Computed values

| crystal | case | theory | remark | VBM depth below vacuum [eV] |
|---|---|---|---|---|
| MoSe2 | sheet, -0.5% biaxial strain in its plane | PBEsol | - | 5.34 |
| YSbTe₂Se | isolated sheet | PBEsol | doubtful | 5.97 |
| NaNbCl₆ | isolated sheet, +3% biaxial strain in its plane | r²SCAN+D3(BJ)-ATM | - | 8.06 |
| ZrSe₂ | isolated sheet | PBE0@PBE | - | 6.28 |
| Ga3Te2Se | sheet | PBE | doubtful | 5.24 |
| BiSbS₃ | isolated sheet | HSE06@PBE | - | 6.29 |
| ZnSnBr₆ | isolated sheet | PBE | - | 7.18 |
| TiSnS₄ | isolated sheet | r2SCAN | - | 6.64 |
| InSbSeTe2 | sheet | PBE+D3(BJ) | doubtful | 5.15 |
| GaS | isolated sheet | RPBE | - | 6.03 |
| SnGeSeTe | isolated sheet, -1.6% uniaxial strain along a shortest lattice vector | LDA | doubtful | 4.17 |
| AsSbSTe₂ | isolated sheet, +0.8% biaxial strain in its plane | PBE | doubtful | 5.91 |
| PbSe | sheet | r2SCAN | - | 4.63 |
| CdNi2Cl6 | sheet | PBEsol | - | 6.58 |
| HfZrS₂Se₂ | isolated sheet | HSE06@PBE | doubtful | 6.31 |
| Bi₄Te₃Se₃ | isolated sheet | PBEsol | - | 5.70 |
| MnBi₂S₄ | isolated sheet | LDA | - | 5.93 |
| ZnSn₃O₄ | isolated sheet | HSE06 | doubtful | 5.84 |
| HfSe₂ | isolated sheet, +0.8% biaxial strain in its plane | PBE | - | 5.83 |
| CdO | sheet, -1.2% biaxial strain in its plane | PBE+D3(BJ) | - | 3.76 |
| MoSTe | sheet | PBE | doubtful | 4.39 |
| WMo₂S₄TeSe | isolated sheet | PBE0@PBE | doubtful | 5.78 |
| Sb₂Te₃ | isolated sheet | r²SCAN+D3(BJ) | - | 5.02 |
| VOCl | isolated sheet | PBE+U | - | 6.91 |